Computed values

When dissociative ionization of gas-phase RuO$_{2}$F$_{2}$ by electron impact to give RuOF$_{2}$⁺ + O + 2e⁻ is calculated with r2SCAN-D4//ωB97X-D3(BJ) (remark: not checked against measurements; a ground state's spin is unsure), the thermochemical threshold energy at 0 K is 14.36 eV.
We ran r2SCAN-D4//ωB97X-D3(BJ) on the gas-phase dissociative ionization e⁻ + AlMe2(OPh) → AlMe(OPh) + CH3⁺ + 2 e⁻ (remark: not checked against measurements) and found that its thermochemical threshold energy at 0 K is 13.42 eV.
We ran r2SCAN-D4//ωB97X-D3(BJ) on dissociative electron ionisation of an isolated C$_{2}$F$_{4}$ molecule giving neutral C$_{2}$F$_{3}$, F⁺ and 2 outgoing electrons (parent molecule: tetrafluoroethylene) and found that its thermochemical threshold energy at 0 K is 22.83 eV.
When dissociative ionization of gas-phase HCNH by electron impact to give HNC⁺ + H + 2e⁻ (parent molecule: iminomethyl radical) is calculated with B2GP-PLYP-D3(BJ)//ωB97X-D3(BJ) (remark: not checked against measurements), the thermochemical threshold energy at 0 K is 13.40 eV.
When the gas-phase dissociative electron attachment e⁻ + WCl5(OMe2) → WCl5⁻ + Me2O is calculated with r2SCAN-D4//ωB97X-D3(BJ) (remark: not checked against measurements), the thermochemical threshold energy at 0 K is -2.33 eV.
When dissociative electron ionisation of an isolated BOF molecule giving neutral BF, O⁺ and 2 outgoing electrons is calculated with B2GP-PLYP-D3(BJ)//ωB97X-D3(BJ) (remark: not checked against measurements), the thermochemical threshold energy at 0 K is 21.10 eV.
We ran r2SCAN-D4//ωB97X-D3(BJ) on the gas-phase ion-pair formation e⁻ + SeI2 → SeI⁺ + I⁻ + e⁻ (remark: not checked against measurements) and found that its thermochemical threshold energy at 0 K is 7.19 eV.
We ran r2SCAN-D4//ωB97X-D3(BJ) on the ionizing electron–VO(NH$_{2}$) collision producing VO + NH$_{2}$⁺ + 2e in the gas phase (remark: not checked against measurements) and found that its thermochemical threshold energy at 0 K is 14.26 eV.
When the gas-phase DEA reaction CHFI + e⁻ → CFI⁻ + H is calculated with PBE0-D3(BJ)//ωB97X-D3(BJ) (remark: not checked against measurements), the thermochemical threshold energy at 0 K is 1.78 eV.
When the gas-phase ion-pair formation e⁻ + Si(OMe)3(OEt) → Si(OMe)3⁺ + OEt⁻ + e⁻ is calculated with PBE0-D3(BJ)//ωB97X-D3(BJ) (remark: not checked against measurements), the thermochemical threshold energy at 0 K is 9.71 eV.
We ran PBE0-D3(BJ)//ωB97X-D3(BJ) on the reaction Pt(PF$_{3}$)$_{4}$(g) + e⁻ → Pt(PF$_{3}$)$_{3}$⁻(g) + PF$_{3}$(g) (remark: not checked against measurements) and found that its thermochemical threshold energy at 0 K is -0.39 eV.
We ran r2SCAN-D4//ωB97X-D3(BJ) on the gas-phase dissociative electron attachment e⁻ + MoCpH(CO)3 → MoCp(CO)3 + H⁻ (remark: not checked against measurements) and found that its thermochemical threshold energy at 0 K is 2.11 eV.
We ran PBE0-D3(BJ)//ωB97X-D3(BJ) on the gas-phase dissociative electron attachment e⁻ + PhCHO → Ph + HCO⁻ (parent molecule: benzaldehyde) (remark: not checked against measurements) and found that its thermochemical threshold energy at 0 K is 3.95 eV.
When the gas-phase dissociative electron attachment e⁻ + MeOCH2CH2OMe → CH3OCH2CH2 + OCH3⁻ (parent molecule: 1,2-dimethoxyethane) is calculated with ωB97M-V//ωB97X-D3(BJ) (remark: not checked against measurements), the thermochemical threshold energy at 0 K is 2.07 eV.
We ran PBE0-D3(BJ)//ωB97X-D3(BJ) on the gas-phase dissociative ionization e⁻ + MgCl(OMe) → MgCl⁺ + OCH3 + 2 e⁻ (remark: not checked against measurements) and found that its thermochemical threshold energy at 0 K is 11.56 eV.
We ran r2SCAN-D4//ωB97X-D3(BJ) on the gas-phase dissociative ionization e⁻ + TeCl(NHMe) → TeCl + NHMe⁺ (rearranged) + 2 e⁻ (remark: not checked against measurements) and found that its thermochemical threshold energy at 0 K is 8.22 eV.
When the gas-phase DEA reaction COF$_{2}$ + e⁻ → CF$_{2}$⁻ + O is calculated with ωB97M-V//ωB97X-D3(BJ) (remark: not checked against measurements), the thermochemical threshold energy at 0 K is 6.59 eV.
When the gas-phase dissociative ionization e⁻ + P(tBu)Cl2 → P(tBu)Cl⁺ + Cl + 2 e⁻ is calculated with CCSD(T)//ωB97X-D3(BJ) (remark: not checked against measurements), the thermochemical threshold energy at 0 K is 11.30 eV.
We ran PBE0-D3(BJ)//ωB97X-D3(BJ) on dissociative electron ionisation of an isolated NbI$_{2}$ molecule giving neutral NbI, I⁺ and 2 outgoing electrons (remark: not checked against measurements; includes a large, rough spin-orbit shift) and found that its thermochemical threshold energy at 0 K is 13.84 eV.
We ran ωB97M-V//ωB97X-D3(BJ) on the gas-phase dissociative electron attachment e⁻ + Ta(O)H → TaO⁻ + H (remark: not checked against measurements; a ground state's spin is unsure) and found that its thermochemical threshold energy at 0 K is 1.66 eV.
We ran PBE0-D3(BJ)//ωB97X-D3(BJ) on the I⁻ + C channel in DEA to gaseous CI (remark: not checked against measurements) and found that its thermochemical threshold energy at 0 K is -0.10 eV.
We ran ωB97M-V//ωB97X-D3(BJ) on the gas-phase ion-pair formation e⁻ + SiCl2(PMe3) → SiCl2⁻ + PMe3⁺ + e⁻ (remark: not checked against measurements) and found that its thermochemical threshold energy at 0 K is 7.74 eV.
We ran B2GP-PLYP-D3(BJ)//ωB97X-D3(BJ) on dissociative ionization of gas-phase GaI$_{3}$ by electron impact to give GaI$_{2}$⁺ + I + 2e⁻ (remark: not checked against measurements) and found that its thermochemical threshold energy at 0 K is 10.13 eV.
We ran PBE0-D3(BJ)//ωB97X-D3(BJ) on the gas-phase dissociative electron attachment e⁻ + HfCp2Br2 → HfCp2Br + Br⁻ (remark: not checked against measurements) and found that its thermochemical threshold energy at 0 K is 0.66 eV.
When the gas-phase dissociative electron attachment e⁻ + tBuBr → CH3CBrCH3 + CH3⁻ (parent molecule: tert-butyl bromide) is calculated with ωB97M-V//ωB97X-D3(BJ) (remark: not checked against measurements), the thermochemical threshold energy at 0 K is 3.68 eV.
When dissociative ionization of gas-phase GeH$_{2}$Br$_{2}$ by electron impact to give GeH$_{2}$Br⁺ + Br + 2e⁻ is calculated with CCSD(T)//ωB97X-D3(BJ) (remark: not checked against measurements), the thermochemical threshold energy at 0 K is 11.28 eV.
We ran r2SCAN-D4//ωB97X-D3(BJ) on the gas-phase dissociative ionization e⁻ + Ru(OH) → Ru⁺ + OH + 2 e⁻ (remark: not checked against measurements; an atom's spin-orbit lowering may be too small) and found that its thermochemical threshold energy at 0 K is 10.86 eV.
When the gas-phase dissociative ionization e⁻ + TiF3(NMe2) → TiF2(NMe2)⁺ + F + 2 e⁻ is calculated with r2SCAN-D4//ωB97X-D3(BJ) (remark: not checked against measurements), the thermochemical threshold energy at 0 K is 13.34 eV.
When the ionizing electron–MgH(NH$_{2}$) collision producing MgH + NH$_{2}$⁺ + 2e in the gas phase is calculated with PBE0-D3(BJ)//ωB97X-D3(BJ) (remark: not checked against measurements), the thermochemical threshold energy at 0 K is 14.50 eV.
We ran B2GP-PLYP-D3(BJ)//ωB97X-D3(BJ) on the gas-phase dissociative ionization e⁻ + SiH3(vinyl) → SiH3⁺ + C2H3 + 2 e⁻ (remark: not checked against measurements) and found that its thermochemical threshold energy at 0 K is 12.08 eV.
When the gas-phase dissociative ionization e⁻ + HCOOH → O2CH + H⁺ + 2 e⁻ (parent molecule: formic acid) is calculated with PBE0-D3(BJ)//ωB97X-D3(BJ), the thermochemical threshold energy at 0 K is 18.18 eV.
When the gas-phase dissociative electron attachment e⁻ + AlCl2(NEtMe) → AlCl(NEtMe) + Cl⁻ is calculated with r2SCAN-D4//ωB97X-D3(BJ) (remark: not checked against measurements), the thermochemical threshold energy at 0 K is 1.42 eV.